DFT results

r2SCAN gives phi-Mn3Al10 (remark: doubtful) a formation energy of -0.22 eV per atom. PBEsol gives PrAsTe in No. 62 a formation energy of -1.19 eV per atom. TM gives Rb4Al3In3 in No. 44 (remark: doubtful: it includes the strain energy of another functional's geometry) a formation energy of 0.04 eV per atom. LDA gives Ba5Bi2O2 in No. 12 a formation energy of -1.90 eV per atom. PBEsol gives PtAg2Hg2Cu3 in Pmmm a formation energy of 0.05 eV per atom. MS0 gives Ba2CuAgNi2F12 in No. 5 (remark: doubtful: it includes the strain energy of another functional's geometry) a formation energy of -2.51 eV per atom. PBEsol predicts that PdNi5 in No. 164 has a formation energy of 0.07 eV per atom. SevenNet-0 (machine-learned potential) gives BaPb3Mg2F12 in Amm2 a formation energy of -2.98 eV per atom. r²SCAN+D3(BJ) predicts that OsHBr6 in No. 12 has a formation energy of -0.41 eV per atom. optB88-vdW predicts that AgPd5InSb in No. 107 (remark: doubtful: it includes the strain energy of another functional's geometry) has a formation energy of -0.24 eV per atom. LDA gives SnSi3Ge4C8 in No. 42 (remark: doubtful: it includes the strain energy of another functional's geometry) a formation energy of 0.24 eV per atom. LDA gives Al4SeS5 in No. 8 a formation energy of -1.17 eV per atom. PBEsol gives Ta4FeRh in P4/mcc a formation energy of -0.24 eV per atom. HSE06 predicts that Ti2ZrMoSeS7 in Cm (remark: doubtful: it includes the strain energy of another functional's geometry) has a formation energy of -1.25 eV per atom. HSE06 predicts that Ti3PN in No. 63 (remark: doubtful: it includes the strain energy of another functional's geometry) has a formation energy of -1.54 eV per atom. PBEsol predicts that Ti8C2N in C2/m has a formation energy of -0.70 eV per atom.